Fe2Al (space group P-3m1), (0001) surface, 5.1 Å film
functional: GGA-PBEsol
DOS within ~0.2 eV of EF: 0.758 states/eV per atom
spin polarisation in the vicinity of the Fermi level: -4.61 %
max. atomic spin moment ms: 2.322 μB
magnetocrystalline anisotropy energy E_MCA (positive favors an easy axis): 0.110 meV atom⁻¹
MAE per unit area of the film (positive for easy axis): 0.764 mJ/m²
mL (most magnetic element): 0.059 μB

(110) Sn2InSb surface (space group I-42d, No. 122), 4.6 Å slab
functional: GGA-PBEsol
γ_surf: 0.50 J/m^2

(10-10) Al3In2RhY3 surface (space group P-62m, No. 189), 12.3 Å slab
functional: HSE12
DOS within ~0.2 eV of EF: 0.536 states/eV per atom

YGe2NbO6 (space group Amm2)
functional: LDA
reciprocal of the direction-averaged inverse hole effective mass: 1.024 m0

Au3Pd8 (space group C2/m, No. 12)
functional: EAM (force field)
shear modulus (VRH average): 40.22 GPa
isotropic Young's modulus in the Voigt–Reuss–Hill (VRH) scheme: 112.3 GPa
Hill-averaged Poisson ratio: 0.396
longitudinal wave velocity of the polycrystalline aggregate: 4.057 km/s
speed of sound (shear waves, polycrystal): 1.682 km/s
ΘD (elastic): 228.2 K

ZnTi2N (space group P6_3/mmc, No. 194), nickel substituting for zinc, 1 out of 8
functional: PET-OMat-S (machine-learned potential)
energy of substitution: 0.31 eV

(010) Sr2GeNAs surface (space group P2_1/m, No. 11), 3.9 Å slab
functional: HSE06
computed Eg (direct): 1.515 eV

Sn2GeSe3 (space group P3m1), neutral Se-on-Sn antisite (site 2 of 2), 24-atom cell
functional: MVS
computed E_LUMO − E_HOMO: 0.000 eV

(100) Ni8Sb surface (space group I4/mmm, No. 139), 11.3 Å slab
functional: GAM
net magnetic moment μ: 0.35 μ_B/atom

CuNi4Y2P3 (space group P-4m2, No. 115)
functional: r²SCAN
DOS within ~0.4 eV of EF: 0.512 states/eV per atom

B20 nickel monosilicide, germanium substituting for silicon, 1 out of 16
functional: HSE06
energy of substitution: 0.61 eV

BaAuNiSn2 (space group P4/nmm)
functional: HSE06
remark: doubtful: it includes the strain energy of another functional's geometry
ΔHf: -0.50 eV/atom